First-principles data

crystal  space group  functional  remark  highest phonon wavenumber at q = 0 (without LO–TO splitting) [1/cm]
Al₃NAs₂  #119  PET-OMAD-S (machine-learned potential)  without LO-TO splitting  479